a mean-field microkinetic model on optB88-vdW//rev-vdW-DF2 (worse than guessing on published processes) predicts that Ru deposition on an Ru(0001) substrate by thermal ALD with sequential exposures to RuO4 and then HCHO (doses: 10 Pa for 2 s then 100 Pa for 10 s, with 5 s purges) (remark: this model missed its lab check; self-limited growth) has a net Ru growth per cycle at 200 °C of 3.6 atoms/nm², a net Ru growth per cycle at 300 °C of 3.5 atoms/nm² and a net Ru growth per cycle at 400 °C of 3.6 atoms/nm².